Task: estimate the r²SCAN result for monoclinic Ba2LaO6Rh (C2/m).
Answer: ΔEf -2.47 eV/atom